First-principles data

Crystal	Space group	System	Functional	Remark	Result
Ge4Si11C	Cm	neutral Si vacancy (site 3 of 11), 32-atom cell	DFT (r2SCAN)	-	density of states within about 0.4 eV of the Fermi level 0.144 states/eV per atom
rhombohedral AlBaMgPd	R3m, no. 160	-	DFT (r2SCAN)	-	density of states within about 0.4 eV of the Fermi level 0.676 states/eV per atom
tetragonal GeRu2Sn	P4/mmm, no. 123	-	hybrid DFT (HSE06)	-	density of states within about 0.4 eV of the Fermi level 0.171 states/eV per atom
rhombohedral CaS2Y	R-3m, no. 166	-	TM	-	density of states within about 0.4 eV of the Fermi level 0.338 states/eV per atom
Pt7PdGe3Si5	Pm	neutral Ge vacancy (next to 2 Ge, 2 Pd and 4 Pt), 32-atom cell	DFT-PBEsol	-	density of states within about 0.4 eV of the Fermi level 0.246 states/eV per atom
IrAlO4	Cmmm	-	DFT (LDA)	-	density of states within about 0.4 eV of the Fermi level 0.443 states/eV per atom
UPd2Ga	Pnma	Nb substituting for U, 12.5% Nb	hybrid DFT (HSE06)	-	density of states within about 0.4 eV of the Fermi level 0.422 states/eV per atom; spin polarisation near the Fermi level 5.58 %; net spin moment of the cell 15.6 μB; largest spin moment on one atom 2.075 μB
ZrCoSi	Pnma	-	HSEsol	-	density of states within about 0.4 eV of the Fermi level 0.448 states/eV per atom
rhombohedral BiGaSnTe	R3m, no. 160	neutral Ga-on-Bi antisite defect, 28 atoms per supercell	rVV10	-	density of states within about 0.4 eV of the Fermi level 0.207 states/eV per atom
CrPt2Al	P4/mmm	neutral Cr-on-Pt antisite, 32-atom cell	DFT-PBEsol	doubtful	density of states within about 0.4 eV of the Fermi level 0.565 states/eV per atom; spin polarisation near the Fermi level 35.38 %; net spin moment of the cell 25.09 μB; largest spin moment on one atom 3.095 μB
tetragonal Bi2ClO4Sm	P4/mmm, no. 123	S on the Cl site, 1 of 4 replaced	DFT (r2SCAN)	doubtful: the cell isn't fully relaxed	density of states within about 0.4 eV of the Fermi level 0.434 states/eV per atom; spin polarisation near the Fermi level 79.69 %; net spin moment of the cell 19 μB; largest spin moment on one atom 4.863 μB
TiSnS3Se	Imm2	-	hybrid DFT (HSE06)	-	density of states within about 0.4 eV of the Fermi level 0.045 states/eV per atom